DFT results

compound & case & theory & remark & ground-state intrinsic atomic orbital charge q$_{IAO}$ of Si [e] \\
\hline
SiO$_2$ layer on the (111) surface of silicon & Si atom (bonded to 1 O at 1.62 Å, 1 H at 1.65 Å and 2 Si at 2.31 to 2.32 Å; bonded to the added H; 0.6 Å into the Si from the interface) at interstitial H (charge +1; 0.7 Å into the Si from the interface) in a stack & HSE06 & one small model of the interface & 0.80 \\